First-principles data

Mn₂Co₂Ir₂GaAl (P4̄m2); r2SCAN; density of states at the Fermi level with spin-orbit coupling 0.31 per eV per atom
K₂NpZr₂S₆ (C2/m); r²SCAN+rVV10; density of states at the Fermi level with spin-orbit coupling 0.39 per eV per atom
Mg₅Pt₂AgIn₂ (P4/mbm); r2SCAN; density of states at the Fermi level with spin-orbit coupling 0.34 per eV per atom
ytterbium(III) sulfide (Yb₂S₃) (Pnma); r2SCAN; density of states at the Fermi level with spin-orbit coupling 0.87 per eV per atom
Sr₂MgPt₃Ge₄ (P4̄m2); r2SCAN; density of states at the Fermi level with spin-orbit coupling 0.44 per eV per atom
PdIr₃Se₈ (C2/m); r²SCAN+rVV10; density of states at the Fermi level with spin-orbit coupling 0.45 per eV per atom
Y₄BTe₃ (Cmmm); r²SCAN+rVV10; density of states at the Fermi level with spin-orbit coupling 0.29 per eV per atom
Hf2NiSi (P21/m); r2SCAN; density of states at the Fermi level with spin-orbit coupling 0.63 per eV per atom; binding energy per atom relative to free atoms (SOC included) 6.03 eV per atom